Simulation summary

With HSE06, we obtain for MoCr4Al (space group F-43m) (under uniaxial strain of -0.75% in the [110] direction) a DOS within ~0.2 eV of EF of 0.393 states/eV per atom, a strain energy per atom of 0.712 meV atom⁻¹ and a uniaxial stress (+ tensile, − compressive) of -2.404 GPa.
With HSE06, we obtain for ordered Cu2HgSi0.5Ge0.5S2Se2 (space group P1) (under an applied pressure of 8 GPa) a V/N of 19 Å^3/atom.